Simulation summary

Q: What does DFT-LDA give for BaAu2Se4 [#88]?
A: The V/N is 26.3 A^3/atom.

Q: What does PW91 give for ZrVC2 [P4/mmm]?
A: The V/N is 11.1 A^3/atom.

Task: estimate the GGA-PBE result for ordered TlGeBr1.5I1.5 [#47] (under 1.5 GPa).
Answer: V/N 35.3 A^3/atom

Task: estimate the GGA-PBE result for chalcopyrite CuGaTe2 [I-42d] (+1.6% biaxial strain in the (001) plane).
Answer: V/N 28.7 A^3/atom